Simulation summary

Compound, Case, Method, Mean nearest-neighbor separation [Å], Height difference Δz between the highest and lowest atoms [Å], a-axis length [Å], Average bond length from Ca to its 4 closest atoms [Å], Average bond length from Ba to its 4 closest atoms [Å]
Bi4CaBa3S8F4, nanosheet, PBE, 2.562, 11.44, 5.817, 2.335, 2.656